Calculated properties

r2SCAN on HSE06 geometries gives chromium substituting for titanium (Cr_Ti) in anatase TiO2 (charge -1, spin 3/2, about D2d symmetry, nucleus: Ti with 6 O at 1.90 to 2.01 Å, 3.01 Å from the atom with the most spin, mean of 4 alike) (remark: hardly checked against measurements for such a metal; in a test radical the isotropic part was over 25% off the all-electron value) a ⁴⁷Ti isotropic hyperfine coupling constant of -1.27 MHz and an A_dip(⁴⁷Ti) (A∥ = A_iso + 2A_dip) of -0.17 MHz.